Simulation summary

According to DFT (PBEsol), the band of the O-H stretch of OH bonded to Si (one mode per cell) at the reacting site before the step O-SiMe3* + HfCl4 → O-HfCl3* + SiMe3Cl (earlier: SiMe3(NMe2) binds at O-H and loses NMe2 as HNMe2) on α-cristobalite SiO2(101) surface with 4.9 single silanol groups per nm² (computational cell 1.6 nm² in area) (remark: not checked against measurements) has an infrared intensity (per cell, field normal to the surface) of 32 km/mol.